According to HSE06 hybrid DFT, Ba2BiTaO6 (space group C2/m) (-4.5% uniaxial strain along [010], other dimensions held) has an electron band mass of 0.48 m0.

At the GGA-PBEsol level, F6Li2Pb (space group R3) shows an electron band mass of 1.05 m0.

According to SCAN, As2BaHfO8 (space group P-3m1) has an electron band mass of 0.48 m0.

At the GLLB-SC level, CaMg5Se6 (space group C2/m) (+1.6% biaxial strain in the (100) plane, other dimensions held) shows an electron band mass of 0.39 m0.

According to rVV10, C4Cl3CoO4Pb (space group R3) has an electron band mass of 1.97 m0.

According to rSCAN, Li2AgF3 (space group P-3m1) has an electron band mass of 1.08 m0.

At the AM05 level, BaHf2O7Zr (space group C2) (at the lattice parameters of BaZrTi2O7) shows an electron band mass of 0.51 m0.

At the r²SCAN+rVV10 level, ordered Mo0.75W0.25O3 (space group Cm) (+2% (001) biaxial strain) (remark: doubtful) shows an electron band mass of 1.20 m0.

At the revTPSS level, SSe5SiSn2 (space group P3m1) (remark: doubtful: the gap is so narrow that the bands may be inverted) shows an electron band mass of 0.49 m0.

At the DFT-LDA level, BrF6Na (space group R-3m) (remark: doubtful) shows an electron band mass of 1.55 m0.

According to rVV10, HfPoSe4 (space group P2/m) (remark: doubtful) has an electron band mass of 0.32 m0.

According to AM05, CuGa2PS2 (space group I-4m2) (+4.5% uniaxial strain along [001]) has an electron band mass of 0.13 m0.

At the DFT-LDA level, HfSn4Se10 (space group P-3m1) shows an electron band mass of 0.39 m0.

At the revTPSS level, BaPbZr2O6 (space group Amm2) (remark: doubtful) shows an electron band mass of 0.68 m0.

At the DFT-LDA level, Pt3Rb2S4 (space group Fmmm) (-2% (001) biaxial strain) shows an electron band mass of 0.78 m0.

According to LAK, GaIn2N4Sc (space group Cmmm) has an electron band mass of 0.18 m0.

At the rVV10 level, C4H11NO2S (space group Pmn21) shows an electron band mass of 0.98 m0.

At the GGA-PBEsol level, Mg2Zn3Se2O3 (space group P1) shows an electron band mass of 0.15 m0.

At the GGA-PBEsol level, S7SnZn6 (space group R3m) (remark: doubtful: the gap is so narrow that the bands may be inverted) shows an electron band mass of 0.88 m0.

According to PBEsol+D3(BJ), AuMgRbTe2 (space group I-4m2) has an electron band mass of 0.12 m0.

At the GGA-PBEsol level, Al2Ti2O7 (space group C2/c) shows an electron band mass of 2.47 m0.

At the rVV10 level, Cl4Si (space group I-43m) (pressure: 2 GPa) shows an electron band mass of 0.75 m0.

According to optB86b-vdW, C20H13Br2As (space group P-1) has an electron band mass of 2.71 m0.

At the DFT-LDA level, Al4CO4 (space group Cmc21) shows an electron band mass of 0.39 m0.